Calculated properties

strontium molybdenum tungsten sulfide (SrMoW₅S₈) (space group P1) by MACE-MPA-0 (machine-learned potential) => energy of mixing from SrMo6S8 and SrW6S8 in the R-3 structure -7.752 meV/atom